zinc-blende GeC in #216, -1.5% (110) biaxial strain | GFN1-xTB (tight binding) | calculated band gap: 3.15 eV